Formula & Symmetry & Case & Theory & Remark & Result \\
\hline
cubic carbon & Fd-3m, #227 & Nb at a substitutional site, charge 0, spin 1/2, about D2d symmetry, nucleus: C with 4 C at 1.54 to 1.56 Å, 2.95 Å from the atom with the most spin, mean of 8 alike & PBEsol on HSE06 geometries & - & isotropic ¹³C hyperfine coupling constant 3.03 MHz; b(¹³C) (where A∥ = a + 2b) 0.64 MHz; N↑ − N↓ in the atom's Voronoi cell 0.005 electrons \\
4H-carborundum & - & complex formed by a H interstitial defect and Ti substituting for Si, 4H polytype, charge 0, spin 1/2, on the quasi-cubic site of Si, about Cs symmetry, nucleus: C with 3 Si at 1.83 to 1.85 Å and 1 Ti at 1.98 Å, 1.98 Å from the atom with the most spin, mean of 2 alike & HSE06 hybrid DFT & this charge is never the stable one & isotropic ¹³C hyperfine coupling constant -8.66 MHz; b(¹³C) (where A∥ = a + 2b) -0.70 MHz; N↑ − N↓ in the atom's Voronoi cell -0.001 electrons; site-projected net spin of s character (PAW sphere) -0.002 electrons; local p-channel spin population (PAW-sphere projection) -0.009 electrons \\